Simulation summary

## C2H4LiO5P (P2_1/c, No. 14), (010) surface, terminated by H over Li
r2SCAN+rVV10 results
γ_surf: 0.29 J m-2

## α-PbO2-type zinc difluoride, (011) surface, terminated by F over Zn
DFT (r2SCAN) results
γ_surf: 0.76 J m-2

## La3NS3 (Pnma, No. 62), (100) surface, terminated by LaS over S
DFT (r2SCAN) results
γ_surf: 0.45 J m-2

## Sb6O7(SO4)2 (Ccc2, No. 37), (010) surface, terminated by O over Sb
DFT (r2SCAN) results
γ_surf: 0.36 J m-2